Calculated properties

Q: What does HSE06 on r²SCAN geometries give for an H atom (of a hydroxyl; nearest O at 0.982 and 1.92 Å; its O has Ga at 1.84 Å (which has 4 O), Zn at 2.00 Å (4 O)) at interstitial H (charge +1; as a hydroxyl; nearest metals Ga at 2.3 Å, Zn at 2.6 Å, Zn at 2.8 Å, Ga at 3.3 Å and In at 3.5 Å) in InGaZnO4 (amorphous, low density, 5.24 g/cm³) (remark: such values missed their lab check, which had only other elements; a learned potential made the glass)?
A: The quadrupole coupling C_Q of ²H is 0.244 MHz and the field-gradient asymmetry η is 0.11.